Ta2WMoS8 (P-6m2)
functional: HSEsol
density of states within about 0.4 eV of the Fermi level: 0.259 states/eV per atom

Au2Al, (001)-oriented film, ca. 11 Å thick, outermost gold exchanged for zinc
functional: WC+SOC
density of states within about 0.2 eV of the Fermi level: 0.412 states/eV per atom